At the hybrid DFT (HSE06) level, LaPdSi in P-6m2 shows an elastic Debye temperature of 229.3 K.
At the DFT (PBEsol) level, Mg4Sc4ZnNi in Cmmm shows an elastic Debye temperature of 353.4 K.
According to DFT (PBEsol), La2PtAu in R-3m has an elastic Debye temperature of 160.8 K.
According to DFT (PBEsol), BaLu2ZnSe5 in I4/mcm has an elastic Debye temperature of 228.9 K.
According to PET-OMAD-S+D3(BJ) (machine-learned potential), AlVO4 in Cmcm has an elastic Debye temperature of 734.7 K.
At the BEEF-vdW level, FrKI2 in R-3m shows an elastic Debye temperature of 97.23 K.
At the DFT (PBEsol) level, LuZrN2 in R-3m shows an elastic Debye temperature of 589.8 K.
At the DFT (PBEsol) level, Hf2AgIn in P4/mmm shows an elastic Debye temperature of 248.6 K.
At the DFT (PBEsol) level, YAu2 in I4/mmm shows an elastic Debye temperature of 220.3 K.
At the DFT (PBEsol) level, ZnAgAsO4 in Cmcm shows an elastic Debye temperature of 297.4 K.
According to DFT (PBEsol), GaNbO4 in C2/m has an elastic Debye temperature of 511.4 K.
At the DFT (PBEsol) level, In2AlAs2Sb in Imm2 shows an elastic Debye temperature of 249.5 K.
According to DFT (PBEsol), K4H2O2BrCl in Pm has an elastic Debye temperature of 203.7 K.
At the DFT (PBEsol) level, K2Mg3PbP4 in C222 shows an elastic Debye temperature of 197.6 K.
According to DFT (PBEsol), WIrGe in F-43m has an elastic Debye temperature of 257.4 K.
According to PBEsol+D3, Cs2GeCl5Br in I4mm has an elastic Debye temperature of 171.4 K.
At the DFT (PBEsol) level, AgSnCl3 in P1 shows an elastic Debye temperature of 95.51 K.
At the DFT (PBEsol) level, Nb2FePtSn2 in I-42d shows an elastic Debye temperature of 333.4 K.
At the DFT (PBEsol) level, LaPd2Sb in R-3m shows an elastic Debye temperature of 215.5 K.
At the optB88-vdW level, Cs2CaH2F2 in I4/mmm shows an elastic Debye temperature of 230.8 K.
According to PET-OMAD-S (machine-learned potential), InGaAl2Sb4 in Amm2 has an elastic Debye temperature of 244.2 K.
At the DFT (r2SCAN) level, Mg2AlNbO6 in R3 shows an elastic Debye temperature of 758.9 K.
According to DFT (PBEsol), Ti2MoSn in Ama2 has an elastic Debye temperature of 292.9 K.
According to DFT (PBEsol), RbAgH2Cl4 in I222 has an elastic Debye temperature of 162.2 K.